First-principles data

At the PET-OMat-S (machine-learned potential) level, TaCoAl2 intermetallic [P4/mmm] shows an elastic modulus C44 of 103.7 GPa, a Poisson's ratio from the Hill-averaged bulk and shear moduli of 0.287, a polycrystalline longitudinal sound velocity of 5.567 km s⁻¹, a transverse sound velocity v_t of the polycrystalline aggregate of 3.044 km s⁻¹ and a Debye temperature derived from elastic moduli of 414.7 K.
At the TPSS level, Pt2CuAl6 [P-3m1] shows a computed energy gap of 0.00 eV.